With r²SCAN, we obtain for NpBe2Si2 (P4/nmm, #129) an electrons per atom (filled shells, Np 6d) of 2.6, a band centre from the Fermi level (filled shells, Np 6d) of -3.97 eV, an electrons per atom (filled shells, Np 5f) of 4.2, a band centre from the Fermi level (filled shells, Np 5f) of -1.14 eV, an electrons per atom (filled shells, Si 3p) of 2.5 and a band centre from the Fermi level (filled shells, Si 3p) of -4.05 eV.
Calculations on LaYPdPt (Amm2, #38) with r²SCAN yield an electrons per atom (filled shells, Pd 4d) of 9.2, a band centre from the Fermi level (filled shells, Pd 4d) of -3.42 eV, an electrons per atom (filled shells, Pt 5d) of 9.0 and a band centre from the Fermi level (filled shells, Pt 5d) of -3.41 eV.
Calculations on TiTaFe2 (P4/mmm) with r²SCAN yield an electrons per atom (filled shells, Ti 3d) of 2.9, a band centre from the Fermi level (filled shells, Ti 3d) of -2.13 eV, an electrons per atom (filled shells, Ta 5d) of 4.1, a band centre from the Fermi level (filled shells, Ta 5d) of -2.83 eV, an electrons per atom (filled shells, Fe 3d) of 6.9 and a band centre from the Fermi level (filled shells, Fe 3d) of -2.03 eV.
With r2SCAN+rVV10, we obtain for CsLiThS3 (Cmcm, #63) an electrons per atom (filled shells, Cs 5p) of 6.0, a band centre from the valence band top (filled shells, Cs 5p) of -7.07 eV, an electrons per atom (filled shells, Th 6d) of 2.3, an electrons per atom (filled shells, Th 5f) of 0.7, a band centre from the valence band top (filled shells, Th 5f) of -0.69 eV and an electrons per atom (filled shells, S 3p) of 4.9.
Calculations on La2Zn7Al (P-4m2, #115) with r²SCAN yield an electrons per atom (filled shells, Al 3p) of 3.1 and a band centre from the Fermi level (filled shells, Al 3p) of -2.47 eV.
With r²SCAN, we obtain for Au8Ga2Ge (C2/m, #12) an electrons per atom (filled shells, Au 5d) of 9.7, a band centre from the Fermi level (filled shells, Au 5d) of -4.62 eV, an electrons per atom (filled shells, Ga 4s) of 1.4, a band centre from the Fermi level (filled shells, Ga 4s) of -6.54 eV, an electrons per atom (filled shells, Ga 4p) of 2.2 and a band centre from the Fermi level (filled shells, Ga 4p) of -4.22 eV.
Calculations on Zn3Al12Ge (P4/mmm) with r²SCAN yield an electrons per atom (filled shells, Zn 3d) of 9.9, a band centre from the Fermi level (filled shells, Zn 3d) of -7.96 eV, an electrons per atom (filled shells, Al 3p) of 2.2, a band centre from the Fermi level (filled shells, Al 3p) of -4.63 eV, an electrons per atom (filled shells, Ge 4s) of 1.5 and a band centre from the Fermi level (filled shells, Ge 4s) of -7.74 eV.
With r²SCAN, we obtain for Zr2CoAu (P4/mmm) an electrons per atom (filled shells, Zr 4d) of 3.2, a band centre from the Fermi level (filled shells, Zr 4d) of -2.23 eV, an electrons per atom (filled shells, Co 3d) of 7.7, a band centre from the Fermi level (filled shells, Co 3d) of -2.59 eV, an electrons per atom (filled shells, Au 5d) of 9.5 and a band centre from the Fermi level (filled shells, Au 5d) of -5.28 eV.
Calculations on Ca2MgAuN (P4/mmm) with r²SCAN yield an electrons per atom (filled shells, Au 5d) of 9.9, a band centre from the Fermi level (filled shells, Au 5d) of -4.60 eV, an electrons per atom (filled shells, N 2p) of 4.9 and a band centre from the Fermi level (filled shells, N 2p) of -2.70 eV.
With r2SCAN+rVV10, we obtain for C27H20Br2O3 (P1, #1) an electrons per atom (filled shells, Br 4p) of 5.0 and a band centre from the valence band top (filled shells, Br 4p) of -2.09 eV.
Calculations on SrIn4Ge2 (Cmmm) with r²SCAN yield an electrons per atom (filled shells, Ge 4p) of 3.0 and a band centre from the Fermi level (filled shells, Ge 4p) of -2.82 eV.
With r2SCAN+U, we obtain for Ca4Mn3SbO12 (P-1, #2) an electrons per atom (filled shells, Mn 3d) of 4.8, a band centre from the Fermi level (filled shells, Mn 3d) of -4.78 eV, an electrons per atom (filled shells, Sb 5s) of 0.6, a band centre from the Fermi level (filled shells, Sb 5s) of -9.82 eV, an electrons per atom (filled shells, Sb 5p) of 1.0 and a band centre from the Fermi level (filled shells, Sb 5p) of -6.56 eV.